DFT results

crystal  case  method  remark  result
a-Al2O3 slab with 7.2 surface OH per nm²  reaction MoCl5 → MoCl4* + Cl* at a full inhibitor layer of dichlorodimethylsilane (bound by SiMe2Cl2 + H* → SiC2H6Cl* + HCl; 3.6 per nm²), less one molecule per cell,, at a gas pressure of 10 Pa, in a 1.11 nm² simulation cell  transition-state theory on rev-vdW-DF2//r2SCAN+rVV10  not checked against measurements; one patch of a glass that a learned potential made; the slab has a lower form; with estimated vibrations  lg(k/s⁻¹) for the reaction starting from the adsorbed state, 400 °C 0.3
a-SiO2 slab with 4.1 surface OH per nm²  reaction Ru(tmm)(CO)3 → Ru(tmm)(CO)2* + CO (Ru(tmm)(CO)3 = tricarbonyl(trimethylenemethane)ruthenium) at a full inhibitor layer of butanoic acid (bound by nPrCOOH + OH* → C4H7O2* + H2O; 3.4 per nm²), less one molecule per cell,, at a gas pressure of 10 Pa, in a 1.45 nm² simulation cell  transition-state theory on optB88-vdW//r2SCAN+rVV10  not checked against measurements; an unconfirmed saddle; one patch of a glass that a learned potential made; the slab has a lower form; with estimated vibrations  lg(k/s⁻¹) for the reaction starting from the adsorbed state, 250 °C -2.5
a-HfO2 slab with 6.7 surface OH per nm²  reaction O-H* + Ru(cymene)(chd) → O-Ru(chd)(cymene·H)* (Ru(cymene)(chd) = (1,3-cyclohexadiene)(p-cymene)ruthenium), at a gas pressure of 10 Pa, in a 1.19 nm² simulation cell  transition-state theory on rev-vdW-DF2//r2SCAN+rVV10  this method missed its lab check on sticking probabilities; a lower path may exist; one patch of a glass that a learned potential made; with estimated vibrations  lg(k/s⁻¹) for the reaction starting from the adsorbed state, 250 °C -1.7
bare tungsten(110)  reaction WCl5 → WCl4* + Cl* at a full inhibitor layer of acetylacetone (enol) (bound by Hacac → C5H7O2* + ½ H2; 2.7 per nm²), at a gas pressure of 10 Pa, in a 1.48 nm² simulation cell  transition-state theory on rev-vdW-DF2//r2SCAN+rVV10  not checked against measurements; from a constrained structure, not a true saddle; the adsorbed precursor is ionized, so this holds only at about one per cell; the top may be a constrained point on the way into the layer; with estimated vibrations  lg(k/s⁻¹) for the reaction starting from the adsorbed state, 400 °C 2.9
amorphous Si3N4 with 4.3 NH2 and 4.3 NH per nm²  reaction [C6H4N3]* + HfCp(NMe2)3 → NMe2* + [C6H4N3]Hf(C5H5)(NMe2)2 (HfCp(NMe2)3 = (cyclopentadienyl)tris(dimethylamido)hafnium) at a full inhibitor layer of benzotriazole (bound by benzotriazole + NH2* → C6H4N3* + NH3; 3.4 per nm²), less one molecule per cell,, 1.16 nm² cell, gas at 10 Pa  transition-state theory on optB88-vdW//r2SCAN+rVV10  not checked against measurements; its edge-sharing tetrahedra may be unusually reactive; one patch of a glass that a learned potential made; the slab has a lower form; with estimated vibrations  lg(k/s⁻¹) for the reaction starting from the adsorbed state, 250 °C -14.1